Calculated properties

polar orthorhombic (Pca21) ZrO₂ with Ca on 3.12% of the cation sites and Ta on 6.25% of the cation sites, stress-free, one quasi-random Zr29Ta2CaO64 cell, uniform polarization reversal through the tetragonal structure / PBEsol (remark: the same calculation in r2SCAN+rVV10 missed its lab check; real films switch at far lower fields) / intrinsic coercive field from the maximum slope of the switching path, forward: 11.1 MV/cm / Ec,int from the path's maximum slope, backward direction: 11.2 MV/cm
polar orthorhombic (Pca21) ZrO2 with Mg on 9.38% of the cation sites and compensating vacancies on 4.69% of the O sites, stress-free, one quasi-random Zr29Mg3O61 cell, uniform polarization reversal through the tetragonal structure / PBEsol (remark: the same calculation in r2SCAN+rVV10 missed its lab check; a more distorted form of the stress-free polar phase is lower; probably an upper bound; real films switch at far lower fields) / intrinsic coercive field from the maximum slope of the switching path, forward: 7.8 MV/cm / Ec,int from the path's maximum slope, backward direction: 6.0 MV/cm
AlN (wurtzite), Sc content 33.3% of cation sites, (0001) film at -1% biaxial strain, one quasi-random Al32Sc16N48 cell, uniform polarization reversal through the layered hexagonal structure / PBEsol (remark: the same calculation in r2SCAN+rVV10 missed its lab check; real films switch at far lower fields) / intrinsic coercive field from the maximum slope of the switching path, forward: 23.5 MV/cm / Ec,int from the path's maximum slope, backward direction: 23.4 MV/cm
Ga₀.₇₅Sc₀.₂₅N (wurtzite), In content 2.08% of cation sites, stress-free, one quasi-random Ga35Sc12InN48 cell, uniform polarization reversal through the layered hexagonal structure / r2SCAN+rVV10 (remark: this method missed its lab check; real films switch at far lower fields) / intrinsic coercive field from the maximum slope of the switching path, forward: 25.4 MV/cm / Ec,int from the path's maximum slope, backward direction: 25.0 MV/cm
wurtzite AlN with Hf on 4.17% of the cation sites and C on 4.17% of the anion sites, stress-free, one quasi-random Al46Hf2C2N46 cell, uniform polarization reversal through the layered hexagonal structure / PBEsol (remark: the same calculation in r2SCAN+rVV10 missed its lab check; real films switch at far lower fields) / intrinsic coercive field from the maximum slope of the switching path, forward: 24.5 MV/cm / Ec,int from the path's maximum slope, backward direction: 23.1 MV/cm
GaN (wurtzite), Sc content 45.8% of cation sites, stress-free, one quasi-random Ga26Sc22N48 cell, uniform polarization reversal through the layered hexagonal structure / LDA (remark: the same calculation in r2SCAN+rVV10 missed its lab check; real films switch at far lower fields) / intrinsic coercive field from the maximum slope of the switching path, forward: 9.2 MV/cm / Ec,int from the path's maximum slope, backward direction: 9.5 MV/cm
wurtzite GaN with Sc on 50% of the cation sites, (0001) film at -1% biaxial strain, one quasi-random Ga24Sc24N48 cell, uniform polarization reversal through the layered hexagonal structure / r2SCAN (remark: the same calculation in r2SCAN+rVV10 missed its lab check; real films switch at far lower fields) / intrinsic coercive field from the maximum slope of the switching path, forward: 19.8 MV/cm / Ec,int from the path's maximum slope, backward direction: 19.6 MV/cm
Hf₀.₅Zr₀.₅O₂ (polar orthorhombic Pca2₁) doped with Ga on 6.25% of the cation sublattice and charge-balanced by vacancies on 1.56% of O sites, stress-free, one quasi-random Hf15Zr15Ga2O63 cell, uniform polarization reversal through the tetragonal structure / r2SCAN (remark: the same calculation in r2SCAN+rVV10 missed its lab check; the tetragonal structure is distorted; real films switch at far lower fields) / intrinsic coercive field from the maximum slope of the switching path, forward: 8.1 MV/cm / Ec,int from the path's maximum slope, backward direction: 4.7 MV/cm
polar orthorhombic Hf₀.₅Zr₀.₅O₂ with Ge substituting for 6.25% of the cations, (001) film at -3% biaxial strain, one quasi-random Hf15Zr15Ge2O64 cell, uniform polarization reversal through the tetragonal structure / LDA (remark: the same calculation in r2SCAN+rVV10 missed its lab check; real films switch at far lower fields) / intrinsic coercive field from the maximum slope of the switching path, forward: 13.5 MV/cm / Ec,int from the path's maximum slope, backward direction: 13.8 MV/cm
Li and V co-doped wurtzite AlN (4.17% and 4.17% of cation sites, respectively), stress-free, one quasi-random Al44Li2V2N48 cell, uniform polarization reversal through the layered hexagonal structure / r2SCAN (remark: the same calculation in r2SCAN+rVV10 missed its lab check; real films switch at far lower fields) / intrinsic coercive field from the maximum slope of the switching path, forward: 25.8 MV/cm / Ec,int from the path's maximum slope, backward direction: 23.9 MV/cm
polar orthorhombic (Pca21) HfO2 with Mg on 3.12% of the cation sites and compensating vacancies on 1.56% of the O sites, (001) film at -3% biaxial strain, one quasi-random Hf31MgO63 cell, uniform polarization reversal through the tetragonal structure / r2SCAN (remark: the same calculation in r2SCAN+rVV10 missed its lab check; real films switch at far lower fields) / intrinsic coercive field from the maximum slope of the switching path, forward: 17.6 MV/cm / Ec,int from the path's maximum slope, backward direction: 15.5 MV/cm
Al–Sc co-doped polar o-phase ZrO₂ (Pca2_1) with Al on 3.12% and Sc on 3.12% of cation sites, compensated by vacancies on 1.56% of O sites, stress-free, one quasi-random Zr30AlScO63 cell, uniform polarization reversal with oxygen crossing the cation planes, through Pbcm / r2SCAN (remark: the same calculation in r2SCAN+rVV10 missed its lab check; real films switch at far lower fields) / intrinsic coercive field from the maximum slope of the switching path, forward: 13.4 MV/cm / Ec,int from the path's maximum slope, backward direction: 13.8 MV/cm
AlN (wurtzite), In content 8.33% of cation sites, (0001) film at +1% biaxial strain, one quasi-random Al44In4N48 cell, uniform polarization reversal through the layered hexagonal structure / PBEsol (remark: the same calculation in r2SCAN+rVV10 missed its lab check; real films switch at far lower fields) / intrinsic coercive field from the maximum slope of the switching path, forward: 32.3 MV/cm / Ec,int from the path's maximum slope, backward direction: 32.5 MV/cm
GaN (wurtzite), Sc content 12.5% of cation sites, stress-free, one quasi-random Ga42Sc6N48 cell, uniform polarization reversal through the layered hexagonal structure / LDA (remark: the same calculation in r2SCAN+rVV10 missed its lab check; real films switch at far lower fields) / intrinsic coercive field from the maximum slope of the switching path, forward: 32.7 MV/cm / Ec,int from the path's maximum slope, backward direction: 32.7 MV/cm
Ga–Sc co-doped polar o-phase ZrO₂ (Pca2_1) with Ga on 3.12% and Sc on 3.12% of cation sites, compensated by vacancies on 1.56% of O sites, stress-free, one quasi-random Zr30GaScO63 cell, uniform polarization reversal with the polar and spacer layers swapping roles / r2SCAN (remark: the same calculation in r2SCAN+rVV10 missed its lab check; real films switch at far lower fields) / intrinsic coercive field from the maximum slope of the switching path, forward: 6.8 MV/cm / Ec,int from the path's maximum slope, backward direction: 5.0 MV/cm
polar orthorhombic (Pca21) ZrO₂ with Gd on 6.25% of the cation sites and Ta on 6.25% of the cation sites, stress-free, one quasi-random Zr28Gd2Ta2O64 cell, uniform polarization reversal with oxygen crossing the cation planes, through Pbcm / r2SCAN+rVV10 (remark: this method missed its lab check; real films switch at far lower fields) / intrinsic coercive field from the maximum slope of the switching path, forward: 13.6 MV/cm / Ec,int from the path's maximum slope, backward direction: 13.7 MV/cm
HfO₂ (polar orthorhombic Pca2₁) doped with Dy on 12.5% of the cation sublattice and charge-balanced by vacancies on 3.12% of O sites, stress-free, one quasi-random Hf28Dy4O62 cell, uniform polarization reversal with oxygen crossing the cation planes, through Pbcm / PBEsol (remark: the same calculation in r2SCAN+rVV10 missed its lab check; real films switch at far lower fields) / intrinsic coercive field from the maximum slope of the switching path, forward: 22.7 MV/cm / Ec,int from the path's maximum slope, backward direction: 29.3 MV/cm
wurtzite Al0.67Sc0.33N with B on 16.7% of the cation sites, (0001) film at -3% biaxial strain, one quasi-random Al24Sc16B8N48 cell, uniform polarization reversal through the layered hexagonal structure / r2SCAN+rVV10 (remark: this method missed its lab check; real films switch at far lower fields) / intrinsic coercive field from the maximum slope of the switching path, forward: 33.1 MV/cm / Ec,int from the path's maximum slope, backward direction: 30.5 MV/cm
polar orthorhombic (Pca21) Hf₀.₅Zr₀.₅O₂ with La on 3.12% of the cation sites and Ta on 3.12% of the cation sites, stress-free, one quasi-random Hf15Zr15LaTaO64 cell, uniform polarization reversal with the polar and spacer layers swapping roles / r2SCAN+rVV10 (remark: this method missed its lab check; another path to the same state is lower; real films switch at far lower fields) / intrinsic coercive field from the maximum slope of the switching path, forward: 13.4 MV/cm / Ec,int from the path's maximum slope, backward direction: 14.4 MV/cm
polar orthorhombic (Pca21) ZrO2 with Ce on 6.25% of the cation sites, (111) film at 0% biaxial strain, one quasi-random Zr30Ce2O64 cell, uniform polarization reversal through the tetragonal structure / r2SCAN+rVV10 (remark: this method missed its lab check; real films switch at far lower fields) / intrinsic coercive field from the maximum slope of the switching path, forward: 8.7 MV/cm / Ec,int from the path's maximum slope, backward direction: 8.6 MV/cm
wurtzite Ga0.75Sc0.25N with In on 16.7% of the cation sites, stress-free, one quasi-random Ga28Sc12In8N48 cell, uniform polarization reversal through the layered hexagonal structure / r2SCAN+rVV10 (remark: this method missed its lab check; real films switch at far lower fields) / intrinsic coercive field from the maximum slope of the switching path, forward: 22.7 MV/cm / Ec,int from the path's maximum slope, backward direction: 23.1 MV/cm
wurtzite ZnO with Na on 4.17% of the cation sites and Sc on 4.17% of the cation sites, stress-free, one quasi-random Zn44Na2Sc2O48 cell, uniform polarization reversal through the layered hexagonal structure / PBEsol (remark: the same calculation in r2SCAN+rVV10 missed its lab check; real films switch at far lower fields) / intrinsic coercive field from the maximum slope of the switching path, forward: 15.0 MV/cm / Ec,int from the path's maximum slope, backward direction: 14.3 MV/cm
V-substituted orthorhombic Pca2_1 HfO₂ (V on 12.5% of cation sites) compensated by vacancies on 3.12% of cation sites, stress-free, one quasi-random Hf27V4O64 cell, uniform polarization reversal with the polar and spacer layers swapping roles / PBEsol (remark: the same calculation in r2SCAN+rVV10 missed its lab check; real films switch at far lower fields) / intrinsic coercive field from the maximum slope of the switching path, forward: 13.2 MV/cm / Ec,int from the path's maximum slope, backward direction: 9.4 MV/cm
HfO₂ (polar orthorhombic Pca2₁) doped with Lu on 6.25% of the cation sublattice and charge-balanced by vacancies on 1.56% of O sites, stress-free, one quasi-random Hf30Lu2O63 cell, uniform polarization reversal with oxygen crossing the cation planes, through Pbcm / LDA (remark: the same calculation in r2SCAN+rVV10 missed its lab check; real films switch at far lower fields) / intrinsic coercive field from the maximum slope of the switching path, forward: 19.7 MV/cm / Ec,int from the path's maximum slope, backward direction: 18.7 MV/cm
Hf₀.₅Zr₀.₅O₂ (polar orthorhombic Pca2₁) doped with Gd on 6.25% of the cation sublattice and charge-balanced by vacancies on 1.56% of O sites, (111) film at +3% biaxial strain, one quasi-random Hf15Zr15Gd2O63 cell, uniform polarization reversal with oxygen crossing the cation planes, through Pbcm / PBEsol (remark: the same calculation in r2SCAN+rVV10 missed its lab check; real films switch at far lower fields) / intrinsic coercive field from the maximum slope of the switching path, forward: 19.0 MV/cm / Ec,int from the path's maximum slope, backward direction: 17.5 MV/cm
polar orthorhombic (Pca21) Hf0.5Zr0.5O2 with Mg on 3.12% of the cation sites and compensating vacancies on 1.56% of the O sites, (111) film at -1% biaxial strain, one quasi-random Zr16Hf15MgO63 cell, uniform polarization reversal with oxygen crossing the cation planes, through Pbcm / r2SCAN (remark: the same calculation in r2SCAN+rVV10 missed its lab check; real films switch at far lower fields) / intrinsic coercive field from the maximum slope of the switching path, forward: 16.1 MV/cm / Ec,int from the path's maximum slope, backward direction: 16.3 MV/cm
ZrO₂ (polar orthorhombic Pca2₁) doped with Sc on 6.25% of the cation sublattice and charge-balanced by vacancies on 1.56% of O sites, (001) film at 0% biaxial strain, one quasi-random Zr30Sc2O63 cell, uniform polarization reversal with the polar and spacer layers swapping roles / r2SCAN (remark: the same calculation in r2SCAN+rVV10 missed its lab check; real films switch at far lower fields) / intrinsic coercive field from the maximum slope of the switching path, forward: 8.1 MV/cm / Ec,int from the path's maximum slope, backward direction: 6.5 MV/cm
ZrO₂ (polar orthorhombic Pca2₁) doped with Sr on 6.25% of the cation sublattice and charge-balanced by vacancies on 3.12% of O sites, stress-free, one quasi-random Zr30Sr2O62 cell, uniform polarization reversal with oxygen crossing the cation planes, through Pbcm / PBEsol (remark: the same calculation in r2SCAN+rVV10 missed its lab check; real films switch at far lower fields) / intrinsic coercive field from the maximum slope of the switching path, forward: 15.5 MV/cm / Ec,int from the path's maximum slope, backward direction: 15.5 MV/cm
wurtzite Al0.67Sc0.33N with Y on 4.17% of the cation sites, stress-free, one quasi-random Al30Sc16Y2N48 cell, uniform polarization reversal through the layered hexagonal structure / LDA (remark: the same calculation in r2SCAN+rVV10 missed its lab check; real films switch at far lower fields) / intrinsic coercive field from the maximum slope of the switching path, forward: 8.1 MV/cm / Ec,int from the path's maximum slope, backward direction: 8.7 MV/cm
polar orthorhombic HfO₂ with Te substituting for 12.5% of the cations, stress-free, one quasi-random Hf28Te4O64 cell, uniform polarization reversal with the polar and spacer layers swapping roles / r2SCAN (remark: the same calculation in r2SCAN+rVV10 missed its lab check; real films switch at far lower fields) / intrinsic coercive field from the maximum slope of the switching path, forward: 14.9 MV/cm / Ec,int from the path's maximum slope, backward direction: 13.4 MV/cm
AlN (wurtzite), Sc content 33.3% of cation sites, stress-free, one quasi-random Al32Sc16N48 cell, uniform polarization reversal through the layered hexagonal structure / PBEsol (remark: the same calculation in r2SCAN+rVV10 missed its lab check; real films switch at far lower fields) / intrinsic coercive field from the maximum slope of the switching path, forward: 8.9 MV/cm / Ec,int from the path's maximum slope, backward direction: 8.8 MV/cm
GaN (wurtzite), B content 16.7% of cation sites, stress-free, one quasi-random Ga40B8N48 cell, uniform polarization reversal through the layered hexagonal structure / LDA (remark: the same calculation in r2SCAN+rVV10 missed its lab check; real films switch at far lower fields) / intrinsic coercive field from the maximum slope of the switching path, forward: 39.1 MV/cm / Ec,int from the path's maximum slope, backward direction: 38.1 MV/cm